First-principles data

yttrium tantalum palladium sulfide (Y₂TaPdS₆) (P2₁/c, #14) by r2SCAN+rVV10 (remark: the magnetic order is undecided) -> largest atomic magnetic moment 0.13 μB, saturation magnetization 0.00 T, unsigned degree of spin polarisation at EF 0.00 %, energy of the lowest non-ferromagnetic order relative to the ferromagnetic state 0.0 meV per magnetic atom